Simulation summary

compound & symmetry & theory & net spin moment [μ_B/atom] \\
\hline
potassium hexachloroniobate(V) & C2/c, No. 15 & r²SCAN+rVV10 & 0.00 \\